Formula, Symmetry, Case, Theory, Result
CoCs2O4Zn, Fddd, -, r²SCAN+U, mean-field critical temperature 70 K; Weiss constant θ -74 K
C13H9ClO2, P-1, -, r²SCAN+rVV10 shifted to the HSE06 gap, long-wavelength index of refraction 1.81; high-frequency dielectric constant 3.26; optical constant n at 589 nm 1.86; Δn(λ → ∞) 0.325; refractive-index anisotropy at 589 nm 0.368; Abbe value 22
Br3ClH2Sc2, P3m1, -, r²SCAN+rVV10 shifted to the HSE06 gap, "direct-transition absorption onset at α = 1 × 10⁴ cm⁻¹ 3.73 eV; calculated absorption threshold measured from the band-gap energy 0.06 eV; direct-transition absorption onset at α = 10 × 10⁴ cm⁻¹ 3.97 eV; linear absorption coefficient (direct transitions, 589 nm) 0.00 per μm; ideal solar cell efficiency η (thickness L = 0.5 μm, direct absorption) 0.5 %"
GeSe4Sr2, Ama2, -, r²SCAN+rVV10, average QTAIM atomic volume of Sr 20.0 Å³; average QTAIM atomic volume of Ge 15.1 Å³; average QTAIM atomic volume of Se 36.4 Å³
Na2Be2F7, C2/m, -, r2SCAN, net spin moment 0.09 μB/atom
MgO4V2, P-1, -, r²SCAN+U, effective mass of electrons at an angle of 20° to [011] 2.4 m_e; electron effective mass in a direction tilted 21 degrees from the a axis 3.5 m_e; effective mass of electrons at an angle of 14° to [101] 6.1 m_e
C18H13Cl2N3OS, P-1, -, r²SCAN+rVV10, average volume per atom 10.5 A^3/atom
Y2CoRuZn, Imm2, 99Ru Mössbauer spectrum, r2SCAN, chemical isomer shift of Ru relative to ruthenium metal 0.07 mm/s; electric quadrupole interaction parameter eQV_zz for ruthenium 0.63 mm/s; EFG tensor eigenvalue Vzz for Ru 8.18 ×10²¹ V/m²; (Vxx − Vyy)/Vzz at the Ru site 0.48